Computed values

At the r²SCAN+rVV10 with independent particles and HSE06's gap, at long wavelengths level, Hg3SnF6 (space group No. 148) shows a static birefringence Δn (IPA) of 0.688 and a long-wavelength refractive index (IPA) of 2.08.

At the DFT (r2SCAN) level, Na5Br2Cl3 (space group No. 166) shows a theoretical density of 2.67 g/cm3, a formation energy with respect to competing phases of 6 meV atom⁻¹ and a crystal binding energy relative to isolated atoms of 3.17 eV atom⁻¹.

At the r²SCAN+rVV10 level, CsRaSb (space group No. 62) shows a shear modulus of 7.1 GPa and a modulus of elasticity of 18.7 GPa.

At the r²SCAN+rVV10 level, strontium molybdate (space group No. 125) shows a net spin moment of 0.0 μB per atom.

At the r²SCAN+rVV10 level, Li3TiS3Br (space group No. 25) shows a net spin moment of 0.0 μB per atom.

According to r²SCAN+D4, CdSb2S3Br2 (space group No. 11) has a calculated band gap of 1.3 eV.

At the r²SCAN+rVV10 level, NaCaBS3 (space group No. 174) shows a heat of formation of -1.3 eV atom⁻¹.

According to DFT (r2SCAN), Zr2Be3Si (space group No. 187) has a formation energy with respect to competing phases of 49 meV atom⁻¹ and a DOS at EF of 0.37 per eV per atom.

According to DFT (r2SCAN), Ba2Cd (space group No. 139) has an electrical resistivity due to phonon scattering at 300 K along the least resistive direction of 37.36 micro-ohm cm, a ratio of the largest to the smallest principal resistivity of 1.21, a r2SCAN electron-phonon resistivity at 77 K in the Ziman approximation of 9.25 micro-ohm cm, a temperature coefficient of resistivity (TCR) due to electron-phonon scattering at 300 K, calculated with r2SCAN of 0.34 % per K, a Drude relaxation time at 300 K (r2SCAN) of 10.5 fs and a ħω_p (r²SCAN) of 3.43 eV.

According to r²SCANh, NaLi2H3 (space group No. 71) has a net spin moment of 0.0 μB per atom.

At the hybrid DFT (HSE06) level, Li4WO5 (space group No. 2) shows an average volume per atom of 9 Å3/atom.

According to r²SCAN+rVV10, TlNbOF4 (space group No. 40) has a theoretical density of 5.90 g/cm3, a formation energy with respect to competing phases of -8 meV atom⁻¹ and a crystal binding energy relative to isolated atoms of 5.19 eV atom⁻¹.

At the DFT (r2SCAN) level, BaBiAuO2 (space group Cmcm) shows a heat of formation of -1.5 eV atom⁻¹.

At the DFT (r2SCAN) level, Li2Al3 (space group No. 141) shows a theoretical density of 1.73 g/cm3, a formation energy with respect to competing phases of 81 meV atom⁻¹, a crystal binding energy relative to isolated atoms of 2.86 eV atom⁻¹ and a DOS at EF of 0.27 per eV per atom.

According to r²SCAN+rVV10, Nb2B3Cl (space group No. 63) has a net spin moment of 0.0 μB per atom.

At the r²SCAN+rVV10 level, Rb2SnAs2 (space group No. 72) shows a net spin moment of 0.0 μB per atom.

According to DFT (PBEsol), MgPt2Al2 (space group No. 164) has a theoretical density of 9.40 g/cm3 and a DOS at EF of 0.34 per eV per atom.

At the scattering in proportion to the density of states in r²SCAN with spin-orbit coupling level, cesium hexabromoniobate(V) (space group No. 216) (temperature: 600, doping: 21) shows a Seebeck coefficient at 600 K and an electron concentration of 10²¹ cm⁻³ with a scattering rate proportional to the density of states of -140 μV/K and a Seebeck coefficient at 600 K and a hole concentration of 10²¹ cm⁻³ with a scattering rate proportional to the density of states of 122 μV/K.

According to r²SCAN+rVV10, Lu2MgPo4 (space group No. 10) has a theoretical density of 8.73 g/cm3 and a crystal binding energy relative to isolated atoms of 4.00 eV atom⁻¹.

According to linear response in PBEsol, RhPdPbSb (space group No. 156) has an electron-phonon coupling constant λ of 0.60.

According to DFT (r2SCAN), Li2NiGe3 (space group No. 194) has an average volume per atom of 15 Å3/atom.

At the a learned potential, Reuss's bound at 300 K, on a structure that the potential relaxed and DFT didn't level, LiCu4P2 (space group No. 136) shows a Reuss bulk modulus at 300 K from a machine-learning interatomic potential of 95.2 GPa.

According to DFT (r2SCAN), lithium orthoniobate (space group No. 31) has a heat of formation of -2.6 eV atom⁻¹.

At the hybrid DFT (HSE06) level, Cs3Ta3O6(BO3)2 (space group No. 157) shows a calculated direct band gap of 4.42 eV.

At the isotropic Eliashberg theory in PBEsol level, NaCaC2 (space group No. 44) shows an isotropic Eliashberg Tc of 0.0 K.

According to DFT (r2SCAN), Ca3Bi2Ti3O12 (space group Ia-3d) has an average volume per atom of 14 Å3/atom.

At the r²SCAN+rVV10 level, La2Ga2P (space group No. 166) shows a net spin moment of 0.0 μB per atom.

At the r²SCAN+U level, ε-iron(III) oxide-hydroxide (space group No. 31) shows a heat of formation of -1.5 eV atom⁻¹. Experimentally, FeO(OH) (goethite (α), Pnma) has a formation enthalpy of -559.3 kJ/mol (298 K).

At the DFT (r2SCAN) level, BaSrSeS (space group No. 160) (temperature: 300, carriers: electrons, doping: 19) shows a deformation potential Ξ of the conduction band of 3.9 eV, an ion-clamped dielectric constant passed to AMSET of 4.6, a total (electronic + ionic) dielectric constant passed to AMSET of 11.7, a ħω_po of 28 meV and a longitudinal elastic modulus (AMSET input) of 81 GPa.

According to DFT (r2SCAN), CsGa2SnGe3Te2 (space group No. 38) has a heat of formation of -0.3 eV atom⁻¹.

At the r²SCAN with spin-orbit coupling level, Nb3SnH (space group Ama2) shows an average spin splitting at the Fermi level (r2SCAN) of 15 meV.

At the a learned potential, on a structure that the potential relaxed and DFT didn't level, CuBeP (space group P4/nmm) shows a volume after relaxation with a machine-learning interatomic potential instead of DFT of 12.53 Å3/atom, an E_f (MLIP energy and geometry, not DFT-relaxed) of -0.225 eV atom⁻¹ and a MLIP energy above competing phases (MLIP-relaxed structure, no DFT relaxation) of 27 meV atom⁻¹.